First-principles data

monoclinic ordered MgS₀.₆Se₀.₄ (Cm)
functional: SevenNet-0 (machine-learned potential)
formation energy from the elements: -1.35 eV/atom

tetragonal CuAg₉ (P4/m), (100) biaxial strain, ε = +1.5%
functional: N12
density of electronic states g(E) within roughly 0.2 eV on either side of the Fermi level: 0.273 states/eV per atom

Hf2VS6 (R-3)
functional: AM05+SOC
magnetic moment: 0.11 μB per atom

Mn2Hg5Ga (Pbam)
functional: PET-OMat-S (machine-learned potential)
remark: not the ground state
formation energy from the elements: 0.19 eV/atom

orthorhombic GaMn₄V₃ (Pmmm)
functional: DFT-PBEsol
G_VRH: 114.9 GPa
aggregate Young's modulus Y (VRH): 295.4 GPa
VRH Poisson's ratio: 0.285
polycrystalline longitudinal sound velocity: 6.956 km s⁻¹
transverse wave speed cT in a polycrystalline solid: 3.812 km s⁻¹
Debye characteristic temperature from elastic data: 558.8 K

triclinic ordered In₀.₂₅Al₀.₇₅Sb₀.₂₅As₀.₇₅ (P1)
functional: DFT-PBEsol
transverse wave speed cT in a polycrystalline solid: 2.734 km s⁻¹
Debye characteristic temperature from elastic data: 307.7 K

Nb8Au (I4/mmm), +2% biaxial strain in the (001) plane, other dimensions held
functional: hybrid DFT (HSE06)
computed bandgap: 0.00 eV

trigonal PtSnZrSe₆ (P3m1), (0001) plane strained biaxially by +3%, remaining dimensions unchanged
functional: DFT (LDA)
density of electronic states g(E) within roughly 0.2 eV on either side of the Fermi level: 0.183 states/eV per atom
E(ε) − E(0): 20.13 meV/atom
average in-plane normal stress (+ tensile, − compressive): 4.506 GPa

tetragonal PbHgS₂ (P4̄m2)
functional: vdW-DF-cx
effective mass of electrons: 0.27 m₀

tetragonal AgUP₂ (I4/mmm)
functional: PET-OMat-S (machine-learned potential)
second-order elastic constant C44: 49.79 GPa
VRH Poisson's ratio: 0.288
polycrystalline longitudinal sound velocity: 4.221 km s⁻¹
transverse wave speed cT in a polycrystalline solid: 2.304 km s⁻¹
Debye characteristic temperature from elastic data: 291.7 K

cubic Sr₂CoWO₆ (strontium cobalt tungstate) (Fm3̄m), (001) plane strained biaxially by +1.6%, remaining dimensions unchanged
functional: PET-OMat-S (machine-learned potential)
E(ε) − E(0): 5.560 meV/atom
average in-plane normal stress (+ tensile, − compressive): 4.192 GPa

monoclinic SnCdPb₆Se₈ (P2/m), uniaxial [100] strain of -1.5%, laterally clamped
functional: hybrid DFT (HSE06)
computed minimum direct band gap: 0.417 eV
E(ε) − E(0): 1.838 meV/atom
uniaxial stress (tension positive): -1.333 GPa